Simulation summary

[r2SCAN+rVV10] Pb4Bi2Po2S5 (R-3m): formation energy per atom = -0.51 eV per atom
[r2SCAN+U] Mg₀.₅Ni₁.₅V₂O₇ (No. 14), random mixed crystal: formation energy per atom = -2.16 eV per atom
[DFT-r2SCAN] V₃.₇₅Fe₁.₂₅SiB₂ (No. 140), random mixed crystal: formation energy per atom = -0.60 eV per atom
[DFT-r2SCAN] Ni₃Ge₀.₂₅Fe₀.₇₅ (No. 221), random mixed crystal: formation energy per atom = -0.15 eV per atom
[r2SCAN+rVV10] Re₂KO₄F₇ (No. 13): formation energy per atom = -2.36 eV per atom
[DFT-r2SCAN] ordered Mg₀.₂₅Zn₀.₇₅O (No. 8): formation energy per atom = -1.95 eV per atom
[DFT-r2SCAN] Co₂Mn₀.₂₅Ti₀.₇₅Sn (No. 225), random mixed crystal: formation energy per atom = -0.31 eV per atom
[r2SCAN+U] VRhO₃ (No. 167), random mixed crystal: formation energy per atom = -1.74 eV per atom
[r2SCAN+rVV10] Cd0.938Sn0.062S (P63mc), random alloy: formation energy per atom = -0.74 eV per atom
[DFT-r2SCAN] beta-PaH₃: formation energy per atom = -0.41 eV per atom
[r2SCAN+rVV10] ZnSnP₁.₇₉₂Sb₀.₂₀₈ (No. 122), random mixed crystal: formation energy per atom = -0.23 eV per atom
[DFT-r2SCAN] RhIn₀.₂₆₇Al₀.₇₃₃ (No. 221), random mixed crystal: formation energy per atom = -0.94 eV per atom
[DFT-r2SCAN] Hf0.625Zr0.375SiO4 (I41/amd), random alloy: formation energy per atom = -3.44 eV per atom
[DFT-r2SCAN] BaYLaPdO₅ (No. 127), random mixed crystal: formation energy per atom = -2.91 eV per atom
[DFT-r2SCAN] InN0.932Sb0.068 (P63mc), random alloy: formation energy per atom = -0.02 eV per atom
[DFT-r2SCAN] Mg2Te3O8 (C2/c): formation energy per atom = -1.74 eV per atom
[DFT-r2SCAN] spinel V₂LiO₄: formation energy per atom = -2.61 eV per atom
[DFT-r2SCAN] Sr2RhNbO6 (R-3): formation energy per atom = -2.68 eV per atom
[DFT-r2SCAN] GdGa₀.₈₇₅Al₀.₁₂₅O₃ (No. 62), random mixed crystal: formation energy per atom = -3.02 eV per atom
[r2SCAN+rVV10] PtO₂ (No. 64): formation energy per atom = -0.59 eV per atom; vs experiment: PtO2 (phase not stated): formation enthalpy = -133.3 kJ/mol
[r2SCAN+rVV10] AlZnSrBa (No. 160): formation energy per atom = -0.20 eV per atom
[DFT-r2SCAN] Ti₀.₅Nb₁.₅AlC (No. 194), random mixed crystal: formation energy per atom = -0.66 eV per atom
[DFT-r2SCAN] BaW₀.₇₅Mo₀.₂₅O₄ (No. 88), random mixed crystal: formation energy per atom = -2.85 eV per atom
[DFT-r2SCAN] Zr₄BN₃ (No. 221): formation energy per atom = -1.67 eV per atom